crystal & symmetry & system & expt. & functional & m$_{e}$* [m_e] \\
\hline
β-cristobalite silicon dioxide & Fd$\bar{3}$m, cubic & P = 1.5 GPa & SiO2 (amorphous): electron mass = 0.5 m_e (film, tunnelling effective mass, thermally grown thin oxide, Fowler-Nordheim tunnelling) & revPBE & 1.61 \\